Relaxed structures from a DFT study of the Ga vacancy at the As core of the perfect 60° dislocation in GaAs (F-43m)

They can include metastable forms and reference structures, such as a clean host or a free molecule. Learned potentials proposed many of the starting structures, and made any amorphous part.

The defect in the dipole's cell (As288Ga287, charge -3), relaxed in r2SCAN:
575
Lattice="18.9511 -19.7375 -0.8986 22.6495 19.7375 0.508 0 0 16.0337" pbc="T T T"
As 24.826 -0.426 -0.199
As 23.015 -3.707 0.042
Ga 18.323 -2.879 0.027
Ga 25.318 -2.865 0.039
Ga 23.09 -16.063 0.145
As 16.083 -3.746 0.109
As 20.681 -16.876 0.181
As 23.215 -13.58 0.221
Ga 25.577 -12.772 0.247
As 25.612 -10.272 0.241
Ga 20.94 -9.462 0.227
As 20.877 -6.998 0.18
As 27.953 -6.908 0.225
Ga 16.26 -6.187 0.231
Ga 23.181 -6.172 0.16
As 30.328 -3.424 0.201
Ga 16.144 -16.043 0.254
As 16.291 -13.588 0.318
Ga 18.6 -12.749 0.256
As 18.632 -10.289 0.267
Ga 27.953 -9.431 0.29
Ga 30.293 -5.982 0.285
Ga 14.07 -9.47 0.372
As 14.002 -7.048 0.37
Ga 11.626 -3.031 0.413
As 11.125 -0.682 0.422
As 11.784 -10.276 0.496
Ga 32.865 -2.731 0.497
Ga 9.459 -6.318 0.591
As 40.416 -0.445 0.637
As 7.157 -7.04 0.702
As 9.423 -3.938 0.677
As 33.498 -0.312 0.735
Ga 35.912 0.451 0.685
Ga 5.192 -2.856 0.811
Ga 8.275 0.281 0.838
As 36.471 2.872 0.828
Ga 34.451 7.056 0.949
As 5.77 -0.457 0.976
Ga 1.202 0.426 0.989
Ga 32.144 3.977 1.001
As 8.858 2.745 1.123
As 29.907 3.116 1.14
As 32.137 6.365 1.051
Ga 29.816 10.297 1.149
Ga 27.563 7.085 1.235
As 27.524 9.501 1.247
Ga 11.342 3.444 1.293
As 11.321 6.012 1.271
Ga 13.645 6.926 1.344
As 13.654 9.453 1.289
Ga 22.972 10.287 1.346
Ga 25.335 13.596 1.317
Ga 25.442 3.75 1.419
As 18.404 6.157 1.422
As 25.314 6.194 1.354
Ga 20.706 6.987 1.411
As 20.667 9.448 1.378
Ga 15.994 10.276 1.356
As 23.026 12.739 1.369
As 16.054 12.766 1.358
Ga 18.413 13.56 1.394
As 25.509 16.038 1.387
Ga 20.981 16.86 1.449
As 16.253 2.837 1.498
As 23.209 2.865 1.519
Ga 18.546 3.689 1.516
As 18.604 16.022 1.451
As 14.468 -0.527 1.661
Ga 16.687 0.39 1.739
As 21.358 -0.437 1.792
As 28.274 -0.348 1.791
Ga 23.612 0.426 1.76
Ga 21.785 -2.88 2.014
As 19.51 -3.717 2.054
As 26.6 -3.649 2.085
Ga 14.919 -2.922 2.106
Ga 28.944 -2.763 2.138
Ga 30.27 0.915 2.075
As 17.224 -16.894 2.241
Ga 19.574 -16.039 2.196
Ga 22.069 -12.757 2.229
As 22.105 -10.282 2.232
Ga 24.432 -9.459 2.237
As 17.415 -7.01 2.237
As 24.389 -6.977 2.18
Ga 19.695 -6.173 2.174
Ga 26.712 -6.131 2.206
As 19.73 -13.575 2.251
Ga 15.194 -12.727 2.333
As 29.117 -10.318 2.313
Ga 17.489 -9.458 2.276
As 31.467 -6.881 2.319
As 15.202 -10.292 2.363
Ga 12.867 -6.265 2.403
As 12.74 -3.861 2.393
Ga 10.637 -9.494 2.521
Ga 33.842 -6.118 2.458
As 34.001 -3.632 2.506
As 10.6 -7.098 2.57
Ga 36.438 -2.86 2.562
Ga 6.076 -6.188 2.731
As 36.964 -0.431 2.675
Ga 39.357 0.414 2.654
As 6.155 -3.765 2.815
Ga 8.465 -3.065 2.752
Ga 32.573 0.739 2.782
Ga 35.475 3.797 2.852
As 35.547 6.22 2.932
As 9.039 -0.693 3.008
As 2.258 -0.424 2.988
Ga 4.656 0.417 2.954
As 33.181 3.092 2.973
As 5.234 2.848 3.072
Ga 7.692 3.6 3.12
Ga 31.001 7.127 3.078
As 30.966 9.525 3.131
Ga 28.762 3.912 3.162
As 7.77 6.106 3.163
As 28.722 6.318 3.221
Ga 10.144 6.878 3.256
As 24.112 9.46 3.343
Ga 12.48 10.32 3.272
Ga 26.394 10.316 3.268
As 26.424 12.747 3.31
As 12.661 2.698 3.352
As 26.599 2.921 3.428
As 14.872 6.12 3.374
As 21.881 6.163 3.42
Ga 17.194 6.964 3.412
Ga 24.158 7.014 3.362
As 17.172 9.444 3.369
Ga 19.5 10.265 3.382
As 19.562 12.73 3.394
Ga 21.894 13.565 3.381
As 22.087 16.018 3.439
Ga 24.432 16.884 3.401
Ga 13.125 0.225 3.537
As 19.762 2.859 3.546
Ga 14.972 3.626 3.459
Ga 22.032 3.707 3.508
Ga 27.04 0.506 3.74
As 17.893 -0.444 3.794
As 24.821 -0.426 3.804
Ga 20.149 0.412 3.762
As 23.01 -3.706 4.045
Ga 18.323 -2.88 4.04
Ga 25.314 -2.864 4.044
As 16.085 -3.746 4.131
As 20.671 -16.874 4.198
Ga 23.068 -16.055 4.195
As 23.21 -13.577 4.239
Ga 20.94 -9.464 4.235
As 20.875 -6.998 4.184
As 27.954 -6.917 4.232
Ga 16.259 -6.186 4.245
Ga 23.179 -6.172 4.166
As 30.329 -3.429 4.209
Ga 16.148 -16.045 4.259
As 16.293 -13.59 4.318
Ga 18.602 -12.751 4.265
Ga 25.577 -12.786 4.271
As 18.632 -10.29 4.273
As 25.612 -10.283 4.252
Ga 27.954 -9.444 4.297
Ga 30.292 -5.988 4.293
Ga 14.073 -9.48 4.385
As 14.007 -7.061 4.393
Ga 11.612 -3.021 4.409
As 11.079 -0.656 4.412
As 11.781 -10.272 4.506
Ga 32.866 -2.733 4.504
Ga 9.466 -6.347 4.61
As 40.424 -0.444 4.648
As 7.155 -7.046 4.713
As 9.435 -3.973 4.732
As 33.499 -0.313 4.741
Ga 35.914 0.449 4.69
Ga 5.155 -2.868 4.849
As 36.475 2.871 4.834
As 5.611 -0.445 4.993
Ga 8.018 0.26 5.007
Ga 1.211 0.427 5.015
Ga 32.144 3.977 5.009
Ga 34.45 7.059 4.958
As 8.805 2.697 5.138
As 29.907 3.115 5.147
As 32.137 6.364 5.058
Ga 27.563 7.083 5.243
Ga 29.814 10.291 5.158
Ga 11.327 3.392 5.319
As 11.311 5.976 5.288
As 13.649 9.441 5.297
As 27.521 9.499 5.256
Ga 25.324 13.589 5.331
Ga 25.443 3.749 5.426
As 18.398 6.15 5.43
As 25.314 6.192 5.362
Ga 13.636 6.908 5.356
Ga 20.701 6.982 5.419
As 20.662 9.443 5.386
Ga 15.989 10.269 5.364
Ga 22.967 10.283 5.355
As 23.017 12.735 5.378
As 16.052 12.761 5.365
Ga 18.413 13.557 5.401
As 25.483 16.033 5.4
As 16.241 2.829 5.51
As 23.21 2.864 5.527
Ga 18.539 3.681 5.524
As 18.608 16.021 5.457
Ga 20.988 16.859 5.455
As 14.388 -0.528 5.722
Ga 16.632 0.375 5.749
As 21.366 -0.438 5.798
As 28.271 -0.349 5.796
Ga 23.617 0.426 5.766
Ga 21.788 -2.881 6.022
As 19.515 -3.717 6.063
As 26.598 -3.65 6.089
Ga 14.91 -2.916 6.122
Ga 28.942 -2.764 6.142
Ga 30.269 0.912 6.079
Ga 19.573 -16.04 6.22
As 22.103 -10.283 6.243
Ga 24.432 -9.46 6.246
As 17.42 -7.011 6.246
As 24.387 -6.978 6.185
Ga 19.699 -6.174 6.181
Ga 26.711 -6.132 6.21
As 17.221 -16.891 6.253
As 19.729 -13.576 6.263
Ga 22.068 -12.758 6.252
Ga 15.199 -12.744 6.337
As 29.117 -10.323 6.32
Ga 17.492 -9.46 6.284
As 31.468 -6.884 6.326
As 15.213 -10.315 6.363
Ga 12.853 -6.26 6.409
As 12.725 -3.85 6.398
Ga 10.636 -9.498 6.538
Ga 33.843 -6.119 6.465
As 34.003 -3.633 6.513
As 10.592 -7.102 6.6
Ga 36.441 -2.86 6.568
Ga 6.071 -6.189 6.74
As 36.966 -0.431 6.681
Ga 39.357 0.415 6.664
As 6.151 -3.77 6.833
Ga 8.444 -3.004 6.768
Ga 32.573 0.737 6.789
Ga 35.474 3.794 6.858
As 35.547 6.216 6.938
As 9.045 -0.668 6.99
As 2.25 -0.427 7.023
As 33.18 3.091 6.98
Ga 4.643 0.412 7.051
As 5.231 2.839 7.104
Ga 31 7.124 7.086
As 30.965 9.521 7.14
Ga 7.702 3.57 7.173
Ga 28.762 3.91 7.169
As 7.771 6.086 7.184
As 28.721 6.315 7.229
Ga 10.142 6.871 7.27
Ga 12.48 10.317 7.28
Ga 26.391 10.314 7.276
As 26.42 12.744 7.319
As 12.656 2.66 7.391
As 26.598 2.919 7.436
As 14.869 6.115 7.384
As 21.88 6.163 7.427
Ga 17.191 6.962 7.42
Ga 24.158 7.012 7.37
As 17.17 9.443 7.377
As 24.109 9.458 7.351
Ga 19.498 10.264 7.39
As 19.559 12.729 7.402
Ga 21.89 13.563 7.393
Ga 24.42 16.882 7.425
Ga 14.959 3.618 7.471
Ga 22.033 3.707 7.514
As 22.079 16.017 7.451
As 19.763 2.859 7.553
Ga 13.179 0.189 7.738
Ga 27.041 0.505 7.748
As 17.897 -0.442 7.788
As 24.823 -0.428 7.812
Ga 20.152 0.412 7.76
Ga 18.325 -2.878 8.047
As 16.087 -3.741 8.139
As 23.012 -3.707 8.054
Ga 25.315 -2.866 8.051
As 20.678 -16.878 8.216
Ga 23.088 -16.071 8.243
Ga 20.939 -9.462 8.244
As 20.875 -6.997 8.193
As 27.954 -6.912 8.236
Ga 23.179 -6.172 8.174
As 30.329 -3.425 8.215
Ga 16.144 -16.044 8.272
As 16.29 -13.589 8.333
As 23.215 -13.586 8.255
Ga 18.6 -12.751 8.277
Ga 25.582 -12.787 8.289
As 18.631 -10.291 8.283
As 25.613 -10.282 8.258
Ga 27.953 -9.436 8.301
Ga 16.262 -6.185 8.251
Ga 30.293 -5.984 8.298
Ga 14.081 -9.507 8.378
As 14.024 -7.096 8.368
As 11.785 -10.284 8.514
Ga 11.625 -3.086 8.455
Ga 32.868 -2.731 8.511
Ga 9.448 -6.318 8.632
As 11.112 -0.72 8.639
As 7.149 -7.05 8.721
As 40.414 -0.445 8.661
As 33.501 -0.312 8.748
Ga 35.916 0.45 8.699
As 9.404 -3.939 8.757
As 36.472 2.872 8.842
Ga 5.152 -2.864 8.871
As 5.682 -0.466 9.04
Ga 1.197 0.426 9.044
Ga 32.143 3.974 9.017
Ga 34.45 7.05 8.965
Ga 8.192 0.144 9.135
As 32.135 6.361 9.067
As 8.843 2.665 9.179
As 29.905 3.115 9.155
Ga 29.812 10.289 9.166
Ga 11.314 3.421 9.326
As 11.318 5.995 9.303
Ga 27.561 7.08 9.251
As 13.653 9.448 9.306
As 27.52 9.496 9.263
Ga 25.322 13.588 9.342
Ga 25.442 3.748 9.434
As 18.405 6.16 9.437
As 25.313 6.191 9.37
Ga 13.641 6.92 9.364
Ga 20.706 6.987 9.426
As 20.664 9.447 9.394
Ga 15.993 10.274 9.373
Ga 22.968 10.284 9.363
As 23.017 12.735 9.387
As 16.053 12.764 9.374
Ga 18.413 13.559 9.41
As 25.481 16.029 9.413
As 16.256 2.838 9.516
As 23.209 2.864 9.534
Ga 18.547 3.693 9.531
As 18.605 16.022 9.466
Ga 20.983 16.86 9.467
As 14.498 -0.489 9.812
As 21.364 -0.437 9.806
As 28.272 -0.349 9.805
Ga 16.722 0.393 9.779
Ga 23.616 0.425 9.773
Ga 21.789 -2.88 10.03
As 19.515 -3.717 10.071
As 26.599 -3.649 10.098
Ga 14.924 -2.913 10.138
Ga 30.269 0.912 10.086
Ga 19.571 -16.042 10.228
As 22.103 -10.28 10.25
As 24.388 -6.976 10.193
Ga 19.697 -6.173 10.19
Ga 26.712 -6.131 10.217
Ga 28.943 -2.764 10.15
As 17.219 -16.891 10.263
As 19.729 -13.576 10.272
Ga 22.069 -12.754 10.257
As 29.12 -10.301 10.324
Ga 17.489 -9.461 10.292
Ga 24.432 -9.457 10.251
As 17.418 -7.012 10.254
As 31.47 -6.873 10.333
Ga 15.195 -12.734 10.352
As 15.205 -10.302 10.382
Ga 12.897 -6.353 10.4
As 12.793 -3.97 10.379
Ga 10.633 -9.505 10.54
Ga 33.846 -6.113 10.473
As 34.004 -3.628 10.522
As 10.605 -7.112 10.592
Ga 36.442 -2.857 10.579
Ga 6.068 -6.19 10.747
As 36.964 -0.429 10.693
Ga 39.356 0.415 10.68
Ga 8.397 -2.942 10.792
Ga 32.572 0.737 10.796
As 6.124 -3.783 10.857
Ga 35.473 3.794 10.868
As 35.547 6.216 10.948
As 2.263 -0.432 11.03
As 33.178 3.091 10.989
Ga 4.686 0.355 11.108
As 5.284 2.805 11.122
Ga 30.999 7.122 11.095
As 30.962 9.518 11.148
Ga 7.792 3.554 11.25
Ga 28.761 3.91 11.179
As 7.784 6.085 11.19
As 28.719 6.315 11.238
As 11.178 -0.939 11.282
Ga 10.14 6.902 11.277
Ga 12.484 10.332 11.287
Ga 26.391 10.312 11.284
As 26.419 12.738 11.328
As 8.739 -0.58 11.423
As 12.658 2.786 11.43
As 26.597 2.92 11.445
As 14.885 6.141 11.393
As 21.881 6.164 11.436
Ga 17.204 6.975 11.427
Ga 24.158 7.012 11.378
As 17.177 9.454 11.386
As 24.109 9.457 11.36
Ga 19.503 10.269 11.398
As 19.562 12.733 11.412
Ga 21.892 13.565 11.402
Ga 24.418 16.885 11.436
Ga 14.989 3.65 11.477
Ga 22.036 3.709 11.523
As 22.078 16.018 11.46
As 19.767 2.862 11.561
Ga 13.161 0.368 11.717
As 17.937 -0.444 11.817
As 24.822 -0.427 11.821
Ga 20.179 0.418 11.784
Ga 27.04 0.505 11.757
As 16.101 -3.749 12.147
As 23.012 -3.706 12.063
Ga 18.339 -2.881 12.064
Ga 25.316 -2.865 12.06
As 20.683 -16.879 12.218
Ga 23.095 -16.069 12.21
As 20.875 -6.996 12.201
As 27.954 -6.908 12.247
Ga 23.18 -6.171 12.182
As 30.328 -3.424 12.225
Ga 16.142 -16.042 12.28
As 16.289 -13.587 12.342
As 23.219 -13.582 12.255
Ga 25.585 -12.778 12.278
Ga 18.599 -12.749 12.282
As 18.631 -10.289 12.291
As 25.614 -10.275 12.264
Ga 20.939 -9.46 12.251
Ga 27.954 -9.431 12.31
Ga 16.264 -6.191 12.262
Ga 30.293 -5.982 12.308
Ga 11.6 -3.101 12.332
Ga 14.078 -9.493 12.411
As 14.018 -7.08 12.418
As 11.784 -10.28 12.522
Ga 32.866 -2.731 12.521
Ga 9.463 -6.325 12.621
As 7.158 -7.044 12.726
As 9.404 -3.951 12.728
As 40.423 -0.442 12.673
Ga 35.91 0.45 12.708
As 33.496 -0.311 12.758
Ga 5.087 -2.831 12.869
As 36.47 2.871 12.852
As 5.853 -0.551 12.997
Ga 1.215 0.42 13.048
Ga 32.143 3.975 13.026
Ga 34.449 7.054 12.975
As 32.136 6.363 13.076
As 8.968 2.583 13.19
As 29.906 3.115 13.165
Ga 29.814 10.295 13.175
Ga 11.262 3.549 13.348
As 11.349 6.08 13.305
Ga 27.563 7.084 13.261
As 13.667 9.48 13.313
As 27.522 9.5 13.273
Ga 25.443 3.751 13.444
As 18.404 6.158 13.447
As 25.314 6.194 13.379
Ga 13.664 6.963 13.373
Ga 20.705 6.985 13.436
As 20.662 9.444 13.404
Ga 16.004 10.292 13.382
Ga 22.965 10.278 13.373
As 23.011 12.726 13.397
As 16.061 12.778 13.383
Ga 18.419 13.567 13.42
Ga 25.314 13.573 13.35
As 25.456 16.004 13.424
As 16.256 2.847 13.526
As 23.211 2.865 13.544
Ga 18.552 3.691 13.541
As 18.61 16.028 13.477
Ga 20.989 16.864 13.478
As 14.44 -0.509 13.718
As 21.38 -0.438 13.823
As 28.27 -0.347 13.815
Ga 16.676 0.399 13.751
Ga 23.627 0.428 13.789
Ga 21.796 -2.881 14.043
As 19.524 -3.721 14.085
As 26.599 -3.648 14.109
Ga 14.907 -2.924 14.119
Ga 30.267 0.913 14.099
Ga 19.57 -16.038 14.224
As 24.388 -6.974 14.202
Ga 19.702 -6.176 14.202
Ga 26.712 -6.13 14.228
Ga 28.942 -2.762 14.161
As 17.218 -16.89 14.269
As 19.729 -13.573 14.277
Ga 22.068 -12.751 14.254
As 22.103 -10.277 14.257
As 29.12 -10.292 14.34
Ga 17.492 -9.461 14.302
Ga 24.432 -9.455 14.258
As 17.422 -7.014 14.264
As 31.47 -6.871 14.344
Ga 15.196 -12.737 14.363
As 15.209 -10.306 14.398
Ga 12.855 -6.236 14.415
As 12.711 -3.82 14.381
Ga 10.639 -9.496 14.548
Ga 33.846 -6.111 14.484
As 34.003 -3.627 14.532
As 10.6 -7.1 14.599
Ga 36.44 -2.857 14.588
As 36.96 -0.428 14.701
Ga 39.349 0.417 14.681
Ga 6.098 -6.152 14.754
As 6.203 -3.731 14.814
Ga 8.499 -2.862 14.76
As 9.297 -0.515 14.801
Ga 32.571 0.738 14.808
Ga 4.749 0.359 14.945
Ga 35.473 3.795 14.877
As 2.298 -0.432 15.034
As 33.178 3.091 14.999
As 35.547 6.217 14.957
As 5.294 2.817 15.09
Ga 7.789 3.602 15.068
Ga 31.002 7.127 15.104
Ga 28.762 3.912 15.188
As 7.783 6.114 15.191
As 28.722 6.318 15.247
As 30.967 9.525 15.157
Ga 10.144 6.916 15.279
Ga 12.486 10.335 15.298
Ga 26.401 10.327 15.294
As 26.443 12.758 15.333
As 12.662 2.731 15.366
As 14.881 6.132 15.399
As 21.883 6.166 15.445
Ga 17.2 6.971 15.438
Ga 24.161 7.018 15.388
As 17.176 9.451 15.395
As 24.118 9.465 15.368
Ga 19.502 10.268 15.408
As 19.563 12.733 15.421
Ga 21.893 13.565 15.411
Ga 24.422 16.89 15.441
As 26.599 2.922 15.454
Ga 14.968 3.636 15.485
Ga 22.036 3.71 15.532
As 22.082 16.018 15.473
Ga 13.139 0.259 15.614
As 19.766 2.862 15.571
As 17.901 -0.442 15.802
Ga 20.157 0.413 15.779
Ga 27.043 0.507 15.77
